{"compound": "HgCd4Se2Te3", "space_group": "Cm, monoclinic", "system": "Bi_Te (site 2 of 3), 1 in 9", "method": "MACE-MPA-0+D3(BJ) (machine-learned potential)", "energy of substitution [eV]": 1.0}
{"compound": "In6AlP6As", "space_group": "P1", "system": "Se substituting for P (site 4 of 6), 1 in 12", "method": "SevenNet-l3i5 (machine-learned potential)", "energy of substitution [eV]": -0.4}
{"compound": "Ag3PSe4", "space_group": "Pmn21", "system": "Bi substituting for Ag (site 2 of 2), 1 in 12", "method": "mBEEF", "remark": "doubtful: it includes the strain energy of another functional's geometry", "energy of substitution [eV]": 0.8}
{"compound": "AlCuRh2", "space_group": "Fm-3m, cubic", "system": "Zn_Cu, 1 in 8", "method": "PBEsol", "energy of substitution [eV]": -1.1}
{"compound": "BaAg2Sn2", "space_group": "I4/mmm", "system": "La substituting for Ba, 1 in 5", "method": "PBEsol", "energy of substitution [eV]": 0.0}
{"compound": "Al5W", "space_group": "P6322, hexagonal", "system": "Mg_W, 1 in 8", "method": "r2SCAN", "energy of substitution [eV]": 2.3}
{"compound": "GaIn6PAs6", "space_group": "Cm, monoclinic", "system": "S_As (site 2 of 6), 1 in 18", "method": "r2SCAN+D3(BJ)", "remark": "doubtful: it includes the strain energy of another functional's geometry", "energy of substitution [eV]": -0.3}
{"compound": "Zn4Pd13La6", "space_group": "Im-3m, cubic", "system": "In_Pd (6-fold site), 1 in 26", "method": "r2SCAN", "energy of substitution [eV]": 1.5}
{"compound": "Nb3HfO6", "space_group": "R-3, rhombohedral", "system": "La_Hf, 1 in 4", "method": "r2SCAN", "remark": "doubtful: two programs disagree under PBEsol", "energy of substitution [eV]": 1.8}
{"compound": "Ca2ScBiO6", "space_group": "P21/c", "system": "Sn substituting for Bi, 1 in 4", "method": "PET-OMat-S (machine-learned potential)", "energy of substitution [eV]": -1.1}
{"compound": "L12 Pt3Ag", "space_group": "Pm-3m", "system": "Mg substituting for Pt, 1 in 24", "method": "rev-vdW-DF2", "remark": "doubtful: it includes the strain energy of another functional's geometry", "energy of substitution [eV]": -1.7}
{"compound": "Ta3W13", "space_group": "Amm2", "system": "Nb substituting for Ta (next to 2 Ta and 6 W), 1 in 6", "method": "r2SCAN+SOC", "remark": "doubtful: it includes the strain energy of another functional's geometry", "energy of substitution [eV]": 0.2}
{"compound": "Al3Ni2Rh", "space_group": "P4/mmm, tetragonal", "system": "Li_Ni, 1 in 8", "method": "optB88-vdW", "remark": "doubtful: it includes the strain energy of another functional's geometry", "energy of substitution [eV]": 0.9}
{"compound": "AuCaSrSi3", "space_group": "Fmmm, orthorhombic", "system": "As_Si (site 1 of 2), 1 in 12", "method": "HSE06", "energy of substitution [eV]": -0.2}
{"compound": "Hf2Ge", "space_group": "I4/mcm", "system": "Cd substituting for Ge, 1 in 8", "method": "PBEsol", "energy of substitution [eV]": 2.8}
{"compound": "MoTa5N6", "space_group": "P31m, trigonal", "system": "P_N (next to 5 Ta), 1 in 18", "method": "PET-OMat-S (machine-learned potential)", "energy of substitution [eV]": 4.0}
{"compound": "FeIrCaGe2", "space_group": "I-4m2, tetragonal", "system": "Ru_Fe, 1 in 5", "method": "PET-OMat-S (machine-learned potential)", "energy of substitution [eV]": -0.6}
{"compound": "ordered MgSe0.5Te0.5", "space_group": "Cm, monoclinic", "system": "Sb_Se (site 2 of 2), 1 in 12", "method": "PET-OMat-S+D3(BJ) (machine-learned potential)", "energy of substitution [eV]": 2.9}
{"compound": "Zn2SiO4 phase II", "system": "C_Si, 1 in 8", "method": "r2SCAN+D3(BJ)", "energy of substitution [eV]": 6.1}
{"compound": "Hf5S6Se2Te2", "space_group": "Cm, monoclinic", "system": "Lu_Hf (next to 4 S, 1 Se and 1 Te), 1 in 10", "method": "vdW-DF2", "remark": "doubtful", "energy of substitution [eV]": -0.6}
{"compound": "Zn4S2SeTe", "space_group": "Pm, monoclinic", "system": "As_S (site 1 of 2), under -2.4% of biaxial strain in the (001) plane ({10-10} on the underlying hexagonal axes), 1 in 8", "method": "MACE-MPA-0+D3(BJ) (machine-learned potential)", "energy of substitution [eV]": 1.8}
{"compound": "delafossite CuYO2", "space_group": "R-3m, rhombohedral", "system": "In_Cu, 1 in 13", "method": "SG4", "energy of substitution [eV]": 0.4}
{"compound": "V2CS", "space_group": "R-3m, rhombohedral", "system": "I_S, 1 in 7", "method": "PET-OMAD-S (machine-learned potential)", "energy of substitution [eV]": 3.1}
{"compound": "Mg3La4Y", "space_group": "P4/mmm", "system": "Sr substituting for Y, 1 in 4", "method": "PET-MAD-S 1.6 (machine-learned potential)", "remark": "doubtful: it relaxed to a cell whose proportions differ from the given one's by over 8%", "energy of substitution [eV]": 0.4}